{"compound": "SrAuSi", "space_group": "P-6m2", "system": "Cd substituting for Au, 1 in 8", "method": "HSE06", "ΔE_sub [eV]": 0.85}
{"compound": "Cd₅HgO₆", "space_group": "C2/m", "system": "substitutional Au on the Cd site (site 2 of 3), 1 in every 15 substituted", "method": "PET-MAD-S 1.6 (machine-learned potential)", "ΔE_sub [eV]": 3.06}
{"compound": "PdPt₂Sb₂", "space_group": "R3̄m", "system": "substitutional Si on the Sb site, 1 in every 14 substituted", "method": "PBEsol", "ΔE_sub [eV]": -0.33}
{"compound": "Ba₂CuZn", "space_group": "P6₃/mmc", "system": "substitutional Cd on the Cu site, 1 in every 8 substituted", "method": "HSE06", "remark": "doubtful", "ΔE_sub [eV]": -0.15}
{"compound": "In₂Ga₃P₂Sb₃", "space_group": "Cm", "system": "substitutional Mg on the In site (next to 2 P and 2 Sb), 1 in every 6 substituted", "method": "r2SCAN+D3(BJ)", "remark": "doubtful: it includes the strain energy of another functional's geometry", "ΔE_sub [eV]": -0.32}
{"compound": "Mg6PtGa2", "space_group": "P31m", "system": "In substituting for Mg (13-fold site), 1 in 36", "method": "optPBE-vdW", "remark": "doubtful: it includes the strain energy of another functional's geometry", "ΔE_sub [eV]": 0.26}
{"compound": "CaLaRu₂Sn₂", "space_group": "P4mm", "system": "substitutional Bi on the Sn site (site 2 of 2), 1 in every 8 substituted", "method": "PET-OMat-S (machine-learned potential)", "ΔE_sub [eV]": 0.38}
{"compound": "SrCaN₄", "space_group": "C2", "system": "substitutional Eu on the Sr site, 1 in every 4 substituted", "method": "PBEsol", "ΔE_sub [eV]": -0.76}